First-principles data

| Compound | Case | Theory | Remark | C_Q (e²qQ/h) of ¹⁷O [MHz] |
|---|---|---|---|---|
| a-InGaZnO4 model prepared by cooling at 270 K/ps | O atom (bonded to 2 Ga and 1 Zn; 2.60 Å from the defect) at interstitial H (charge -1; as H on metal; nearest metals Zn at 1.7 Å, In at 1.9 Å, Zn at 2.6 Å, Ga at 2.8 Å and Ga at 3.0 Å) | LAK on r²SCAN geometries | such values missed their lab check; a learned potential made the glass; usually not the lowest form at this charge | 5.45 |